compound & symmetry & functional & net spin moment [μ_B/atom] \\
\hline
CrTa2O6 & P42/mnm & DFT-r2SCAN & 0.00 \\